Computed values

hydroxylated monoclinic HfO2(-111), with 2.3 terminal OH and 2.3 bridging OH per nm², Mo(CO)6 adsorbed, 1.31 nm² cell | transition-state theory on ωB97M-V//r2SCAN+rVV10 (remark: not checked against measurements) | Arrhenius activation energy Ea,des for desorption of the intact molecule, T = 250 °C: 0.84 eV | base-10 logarithm of the rate constant for desorption of the intact molecule in s⁻¹ at 150 °C: 7.5 | base-10 logarithm of the rate constant for desorption of the intact molecule in s⁻¹ at 250 °C: 9.4 | base-10 logarithm of the rate constant for desorption of the intact molecule in s⁻¹ at 350 °C: 10.7 | base-10 logarithm of the rate constant for desorption of the intact molecule in s⁻¹ at 450 °C: 11.6
clean (100) surface of TiN, Mo(CO)6 adsorbed on a full inhibitor layer of trimethoxy(propyl)silane (bound by Si(nPr)(OMe)3 → SiC5H13O2* + CH3O*; 1.7 per nm²), less one molecule per cell,, 1.78 nm² of surface per supercell | transition-state theory on r2SCAN+rVV10 (remark: not checked against measurements; the adsorbed precursor has a lower state, perhaps behind a barrier; with estimated vibrations) | Arrhenius activation energy Ea,des for desorption of the intact molecule, T = 250 °C: 1.15 eV | base-10 logarithm of the Arrhenius A factor for non-dissociative desorption in s⁻¹ at 250 °C: 18.9 | base-10 logarithm of the rate constant for desorption of the intact molecule in s⁻¹ at 150 °C: 5.2 | base-10 logarithm of the rate constant for desorption of the intact molecule in s⁻¹ at 250 °C: 7.9 | base-10 logarithm of the rate constant for desorption of the intact molecule in s⁻¹ at 350 °C: 9.6
a-SiO₂ (4.1 OH/nm²), bis(1-dimethylamino-2-propoxo)copper adsorbed on a full inhibitor layer of (dimethylamino)trimethylsilane (bound by SiMe3(NMe2) + H* → SiC3H9* + C2H7N; 2.8 per nm²), less one molecule per cell,, 1.45 nm² of surface per supercell | transition-state theory on rev-vdW-DF2//r2SCAN+rVV10 (remark: not checked against measurements; one patch of a glass that a learned potential made; the slab has a lower form; with estimated vibrations) | Arrhenius activation energy Ea,des for desorption of the intact molecule, T = 250 °C: 0.85 eV | base-10 logarithm of the rate constant for desorption of the intact molecule in s⁻¹ at 150 °C: 8.8 | base-10 logarithm of the rate constant for desorption of the intact molecule in s⁻¹ at 250 °C: 10.8 | base-10 logarithm of the rate constant for desorption of the intact molecule in s⁻¹ at 350 °C: 12.1
bare W(110) surface, Mo(C6H6)2 adsorbed on a full inhibitor layer of aniline (bound by aniline → C6H6N* + ½ H2; 2.7 per nm²), 1.48 nm² of surface per supercell | transition-state theory on optB88-vdW//r2SCAN+rVV10 (remark: not checked against measurements; a structure isn't fully relaxed; with estimated vibrations) | Arrhenius activation energy Ea,des for desorption of the intact molecule, T = 250 °C: 0.78 eV | base-10 logarithm of the rate constant for desorption of the intact molecule in s⁻¹ at 150 °C: 7.1 | base-10 logarithm of the rate constant for desorption of the intact molecule in s⁻¹ at 250 °C: 8.9 | base-10 logarithm of the rate constant for desorption of the intact molecule in s⁻¹ at 350 °C: 10.1